1. silanol-terminated SiO2 (α-cristobalite, (101) face) with 4.9 single ≡Si–OH sites per nm², C atom (in C6H17N3Sn; bonded to 3 H and N; one of 5 alike) of the adsorbed product of the step O-Sn(NMe2)3* + H → O-Sn(NMe2)2(NMeCH2)* + H2 (earlier: Sn(NMe2)4 binds at O-H and loses NMe2 as HNMe2), θ = 0.61 nm⁻²: PBEsol ΔSCF on r2SCAN+rVV10 geometries (remark: not checked against measurements; the product may have lower forms) C 1s core-electron binding energy shift (ΔCEBE) relative to C attached to 3 H and one N in gaseous Sn(N(CH3)2)4 0.39 eV
2. clean Ru(0001) surface, C atom (in C8H20N2Si; bonded to 3 H and C; C-C 1.53 Å; one of 3 alike) of reacted SiH2(NHtBu)2 (split into C8H21N2Si (on Ru) and H (on Ru)), θ = 0.63 nm⁻²: RPBE ΔSCF on r2SCAN+rVV10 geometries (remark: not checked against measurements; other products may be lower; a charge-transfer final state, so the main line may lie higher) core-level C 1s binding-energy shift (relative to C bonded to 3 H and C in gaseous SiH2(NHtBu)2, after adding the adsorbate-free surface's work function) -0.44 eV
3. β-Si3N4(0001) surface with 6.0 NH2 and 6.0 NH groups per nm², C atom (in C8H8O2Ru; bonded to 2 H and 2 C; one of 2 alike) of the adsorbed product of the step Ru(chd)(CO)3 → Ru(chd)(CO)2* + CO (chd = 1,3-cyclohexadiene), θ = 0.67 nm⁻²: r2SCAN ΔSCF on r2SCAN+rVV10 geometries (remark: not checked against measurements; the product may have lower forms) core-level C 1s binding-energy shift (relative to C bonded to 2 H and 2 C in gaseous Ru(chd)(CO)3) -1.89 eV, initial-state part of the C 1s shift (relative to C bonded to 2 H and 2 C in gaseous Ru(chd)(CO)3) -0.91 eV, final-state (screening) part of the C 1s shift (relative to C bonded to 2 H and 2 C in gaseous Ru(chd)(CO)3) -0.98 eV
4. clean (110)-oriented RuAl surface, C atom (bonded to 3 H and Si; one of 6 alike) of intact adsorbed SiMe3(NHSiMe3), θ = 1.00 nm⁻²: PBEsol ΔSCF on r2SCAN+rVV10 geometries (remark: not checked against measurements; at best metastable, as a reacted form is lower; the hole is probably overscreened in this small cell; a charge-transfer final state, so the main line may lie higher) core-level C 1s binding-energy shift (relative to C bonded to 3 H and Si in gaseous SiMe3(NHSiMe3), after adding the adsorbate-free surface's work function) 0.05 eV
5. bare α-Al2O3(0001), C atom (bonded to 3 H and C; one of 4 alike) of intact adsorbed Si(OEt)4, coverage 0.73 per nm²: r2SCAN ΔSCF on r2SCAN+rVV10 geometries (remark: not checked against measurements) core-level C 1s binding-energy shift (relative to C bonded to 3 H and C in gaseous Si(OEt)4) 0.67 eV, initial-state part of the C 1s shift (relative to C bonded to 3 H and C in gaseous Si(OEt)4) 1.15 eV, final-state (screening) part of the C 1s shift (relative to C bonded to 3 H and C in gaseous Si(OEt)4) -0.48 eV
6. bare Si(100), with buckled dimers (p(2×2)), C atom (in C5MoO5; bonded to O and Mo; one of 5 alike) of reacted Mo(CO)6 (split into C5MoO5 (on Si) and CO (on Si)), coverage 0.85 per nm²: r2SCAN ΔSCF on r2SCAN+rVV10 geometries (remark: not checked against measurements; other products may be lower; less sure, as electrons probably drifted into a level that the hole pulls down) core-level C 1s binding-energy shift (relative to C bonded to O and Mo in gaseous hexacarbonylmolybdenum) -1.58 eV, final-state (screening) part of the C 1s shift (relative to C bonded to O and Mo in gaseous hexacarbonylmolybdenum) -1.74 eV
7. Ir(111) with a quarter monolayer of O adsorbed at fcc hollows in a (2×2) pattern, C atom (in CO; bonded to O, and to Ir of the surface) of reacted COS (split into CO (on Ir) and S (on Ir)), θ = 0.98 nm⁻²: RPBE ΔSCF on r2SCAN+rVV10 geometries (remark: not checked against measurements; other products may be lower) C 1s CLS with the bare substrate's work function added, vs. gaseous COS (C site bonded to O and S) -3.64 eV
8. clean monoclinic HfO2(001) surface, C atom (bonded to O and 2 C, and to O of the surface) of intact adsorbed acetylacetone (enol), θ = 0.95 nm⁻²: PBEsol ΔSCF on r2SCAN+rVV10 geometries (remark: not checked against measurements; the surface is metastable, as it has a lower form; at best metastable, as a reacted form is lower; a bond of the surface opens) ΔE_b(C 1s) relative to the C site in an isolated Hacac molecule bonded to O and 2 C (non-H neighbors at 1.25, 1.43 and 1.50 Å) 0.74 eV
9. clean Mo(110) surface, C atom (bonded to H and 2 C, and to 2 Mo of the surface; one of 2 alike) of intact adsorbed pyrrole, θ = 0.89 nm⁻²: r2SCAN ΔSCF on r2SCAN+rVV10 geometries (remark: not checked against measurements) core-level C 1s binding-energy shift (relative to C bonded to H and 2 C in gaseous pyrrole, after adding the adsorbate-free surface's work function) -1.00 eV, initial-state part of the C 1s shift (relative to C bonded to H and 2 C in gaseous pyrrole, after adding the adsorbate-free surface's work function) 2.22 eV, final-state (screening) part of the C 1s shift (relative to C bonded to H and 2 C in gaseous pyrrole, after adding the adsorbate-free surface's work function) -3.22 eV
10. clean (10-10)-oriented AlN surface, C atom (bonded to 3 H and C) of intact adsorbed acetic acid, θ = 1.08 nm⁻²: PBEsol ΔSCF on r2SCAN+rVV10 geometries (remark: not checked against measurements; at best metastable, as a reacted form is lower) C 1s XPS chemical shift referenced to the C atom bonded to C and 3 H in the free AcOH molecule -2.67 eV
11. clean Cu(111) surface, C atom (in CH3; bonded to 3 H, and to 3 Cu of the surface) of reacted (3-dimethylaminopropyl)dimethylindium (split into C6H15InN (on Cu) and CH3 (on Cu)), θ = 1.14 nm⁻²: PBEsol ΔSCF on r2SCAN+rVV10 geometries (remark: not checked against measurements; other products may be lower) core-level C 1s binding-energy shift (relative to C bonded to 3 H and In in gaseous InMe2(dmp), after adding the adsorbate-free surface's work function) -0.09 eV